DFT results

Ti5Fe4Ir (space group P4/mmm) by r2SCAN → L* (CIELAB colour) 76, a* value 2, yellowness (b*) 2, chroma in the CIE L*a*b* colour space 3